First-principles data

orthorhombic YZrB₄ (space group Immm, #71) was studied in SevenNet-0 (machine-learned potential), where its bulk elastic modulus equals 194 GPa.

Heusler MgPd₂Sb was studied in r2SCAN, where its bulk elastic modulus equals 119 GPa.

CdPb4S5 (space group Immm) was studied in PBEsol, where its bulk elastic modulus equals 62 GPa.

Within PBEsol, orthorhombic SrAgIn (space group Imm2, #44) is found to have a bulk elastic modulus of 47 GPa.

monoclinic La₂Co₂RhNi (space group C2/m, #12) was studied in MACE-MPA-0 (machine-learned potential), where its bulk elastic modulus equals 103 GPa.

CaLuNO (space group Pmma) was studied in PBEsol, where its bulk elastic modulus equals 112 GPa.

MoRh2Al (space group P4/mmm) was studied in HSE06, where its bulk elastic modulus equals 262 GPa.

Within MACE-MPA-0 (machine-learned potential), cubic Ta₃As (space group Pm3̄n, #223) is found to have a bulk elastic modulus of 294 GPa.

KNaCuAs (space group Ama2) was studied in PET-OMat-S (machine-learned potential), where its bulk elastic modulus equals 25 GPa.

rhombohedral La₆MoO₁₂ (space group R3̄, #148) was studied in MACE-MPA-0 (machine-learned potential), where its bulk elastic modulus equals 117 GPa.

Within r2SCAN, Hg2Sn2As3Sb (space group C2) is found to have a bulk elastic modulus of 51 GPa.

Within PBEsol, MgAl2SeS2Te (space group P1) is found to have a bulk elastic modulus of 37 GPa.